Computed values

RbLu2CuSe3S in Cmcm by r²SCAN → distance to the next valence band 0.00 eV
CsCdAsS3 in P21/c by r2SCAN+rVV10 → distance to the next valence band 0.00 eV
Rb3SeF in Pm-3m by r2SCAN+rVV10 → distance to the next valence band 0.00 eV
KSrSb in P4/nmm by r2SCAN+rVV10 → distance to the next valence band 0.00 eV
C16H14CuIN2S3 in P-1 by r2SCAN+rVV10 → distance to the next valence band 0.04 eV
Cs2KGaH6 in Fm-3m by r²SCAN → distance to the next valence band 0.00 eV
half-Heusler HfNiSi by r²SCAN → distance to the next valence band 0.00 eV
KSnP in R3m by r2SCAN+rVV10 → distance to the next valence band 0.72 eV
Rb2Pb(SeO4)2 in R-3m by r²SCAN → distance to the next valence band 0.41 eV
SrSbS2F in P4/nmm by r2SCAN+rVV10 → distance to the next valence band 0.00 eV
Cs5AsS4Br2 in Amm2 by r2SCAN+rVV10 → distance to the next valence band 0.00 eV
YWO4Br in P-1 by r²SCAN → distance to the next valence band 0.50 eV
Sr(ClO4)2·9H2O in Cmcm by r2SCAN+rVV10 → distance to the next valence band 0.00 eV
Li2Sr3Si2 in Pbcm by r²SCAN → distance to the next valence band 0.13 eV
Rb2PbBr4 in Pbam by r2SCAN+rVV10 → distance to the next valence band 0.38 eV
Y2SiBr2 in P-3m1 by r2SCAN+rVV10 → distance to the next valence band 0.00 eV
Tl2ZnSnF6 in R-3 by r²SCAN → distance to the next valence band 1.79 eV
CsLiSO3·2H2O in Cm by r²SCAN → distance to the next valence band 0.87 eV
RhPS in P213 by r²SCAN → distance to the next valence band 0.00 eV
SrLuIO6 in P-31c by r²SCAN → distance to the next valence band 0.00 eV
C18H20CdN6O8 in P-1 by r2SCAN+rVV10 → distance to the next valence band 0.21 eV
SrPb2O2Te in P21/m by r2SCAN+rVV10 → distance to the next valence band 0.00 eV
Au2SbS2 in C2/m by r2SCAN+rVV10 → distance to the next valence band 0.07 eV
LiSn(CO3)(PO4) in P21/m by r²SCAN → distance to the next valence band 0.00 eV
Cs2HI in R-3m by r2SCAN+rVV10 → distance to the next valence band 0.92 eV
Rb3Na3MgBr8 in R-3m by r2SCAN+rVV10 → distance to the next valence band 0.00 eV
K2BeGeSe4 in I-4 by r2SCAN+rVV10 → distance to the next valence band 0.63 eV
Li4Ra3As4 in Immm by r2SCAN+rVV10 → distance to the next valence band 0.06 eV
C5H8N2O in P-1 by r2SCAN+rVV10 → distance to the next valence band 0.24 eV
Ca3SnCl8 in R-3m by r2SCAN+rVV10 → distance to the next valence band 1.43 eV
RbY3F10 in Fm-3m by r²SCAN → distance to the next valence band 0.00 eV
Li2BaAsH in Cmcm by r²SCAN → distance to the next valence band 0.09 eV